{"compound": "MgGa₁₀O₁₆", "space_group": "R3m, rhombohedral", "method": "r²SCAN", "bulk modulus [GPa]": 188}